{"compound": "AuGaO2", "space_group": "P63/mmc", "method": "r²SCAN", "formation energy [eV/atom]": -1.3}
{"compound": "ordered Al0.75In0.25Te", "space_group": "Pm-3m, no. 221", "method": "PET-OMAD-S (machine-learned potential)", "formation energy [eV/atom]": -0.2}
{"compound": "Ni2PdPt3Sb6", "space_group": "R-3, no. 148", "method": "LDA", "formation energy [eV/atom]": -0.4}
{"compound": "GaAlB2As4", "space_group": "Amm2, no. 38", "method": "rSCAN", "remark": "doubtful: it includes the strain energy of another functional's geometry", "formation energy [eV/atom]": -0.1}
{"compound": "Cs3Au2I", "space_group": "P4/mmm, no. 123", "method": "r²SCAN", "formation energy [eV/atom]": -0.9}
{"compound": "CdSn4Se5", "space_group": "I4/m, no. 87", "method": "optB88-vdW", "remark": "doubtful: it includes the strain energy of another functional's geometry", "formation energy [eV/atom]": -0.5}
{"compound": "Cs3Au2Br", "space_group": "Immm, no. 71", "method": "HSE06", "formation energy [eV/atom]": -0.8}
{"compound": "Sc2SbSe", "space_group": "P4/mmm, no. 123", "method": "PBEsol", "formation energy [eV/atom]": -1.3}
{"compound": "Sc2Co2MnFeGe4", "space_group": "C222, no. 21", "method": "MS2", "remark": "not the ground state; doubtful: it includes the strain energy of another functional's geometry", "formation energy [eV/atom]": -0.5}
{"compound": "CoCuW2P4", "space_group": "P-3m1, no. 164", "method": "HSE06", "formation energy [eV/atom]": -0.3}
{"compound": "FeB-type ZrGe", "method": "LDA", "remark": "doubtful: it includes the strain energy of another functional's geometry", "formation energy [eV/atom]": -0.9}
{"compound": "CaCl2-type RuO2", "space_group": "Pnnm", "method": "TM", "formation energy [eV/atom]": -1.1, "experiment": "RuO2 (tetragonal, P42/mnm): formation enthalpy = -305 kJ/mol, or -1.054 eV/atom (298 K)"}
{"compound": "SrCd3In6O12Te", "space_group": "R3m, no. 160", "method": "PBEsol", "formation energy [eV/atom]": -1.4}
{"compound": "Pb2AlTaO6", "space_group": "P4/mmm, no. 123", "method": "PBEsol", "formation energy [eV/atom]": -2.3}
{"compound": "Hf2PbSiO8", "space_group": "Cmm2, no. 35", "method": "HSE06", "formation energy [eV/atom]": -2.6}
{"compound": "ordered InP0.6As0.4", "space_group": "Imm2, no. 44", "method": "PBEsol", "formation energy [eV/atom]": -0.2}
{"compound": "KAu", "space_group": "Cmcm, no. 63", "method": "optB88-vdW", "remark": "doubtful: it includes the strain energy of another functional's geometry", "formation energy [eV/atom]": -0.4}
{"compound": "TaNb2Au6Ga3", "space_group": "Cmmm, no. 65", "method": "PBEsol", "formation energy [eV/atom]": -0.1}
{"compound": "AsP5", "space_group": "Cm, no. 8", "method": "rev-vdW-DF2", "formation energy [eV/atom]": 0.0}
{"compound": "Ta2ZrSi3C6", "space_group": "P3m1", "method": "optB86b-vdW", "formation energy [eV/atom]": 0.0}
{"compound": "ScGa2AlO6", "space_group": "C2/m, no. 12", "method": "revTPSS", "remark": "doubtful: it includes the strain energy of another functional's geometry", "formation energy [eV/atom]": -2.5}
{"compound": "CoPt3Si8", "space_group": "Pm-3m, no. 221", "method": "MS-B86bl", "formation energy [eV/atom]": -0.4}
{"compound": "SnZnS2", "space_group": "R-3m, no. 166", "method": "N12", "formation energy [eV/atom]": -0.3}
{"compound": "Ga5PAs3Sb", "space_group": "Imm2, no. 44", "method": "PET-MAD-S 1.6+D3(BJ) (machine-learned potential)", "formation energy [eV/atom]": -0.4}
{"compound": "HfSe", "space_group": "P-6m2, no. 187", "method": "SCAN", "remark": "doubtful: it includes the strain energy of another functional's geometry", "formation energy [eV/atom]": -1.3}
{"compound": "CrMoPd8", "space_group": "P4/m, no. 83", "method": "r²SCAN", "remark": "not the ground state", "formation energy [eV/atom]": -0.1}
{"compound": "KPtF6", "space_group": "R-3", "method": "r²SCAN", "formation energy [eV/atom]": -1.9}
{"compound": "ScZrLiZn", "space_group": "P4mm, no. 99", "method": "optB86b-vdW", "remark": "doubtful: it includes the strain energy of another functional's geometry", "formation energy [eV/atom]": 0.0}
{"compound": "ZrTiCo2Si2", "space_group": "Imma, no. 74", "method": "SevenNet-0 (machine-learned potential)", "formation energy [eV/atom]": -0.8}
{"compound": "Zr8MgAl", "space_group": "P4/m, no. 83", "method": "PBEsol", "formation energy [eV/atom]": -0.1}
{"compound": "WZr3Si3Ge", "space_group": "Pm", "method": "PET-OMat-S (machine-learned potential)", "formation energy [eV/atom]": -0.6}
{"compound": "SrMgAg", "space_group": "I4/mmm, no. 139", "method": "WC", "formation energy [eV/atom]": -0.2}